TaMo<sub>2</sub>C<sub>2</sub> (space group #12)
functional: DFT-HSE06
theoretical band gap: 0.0 eV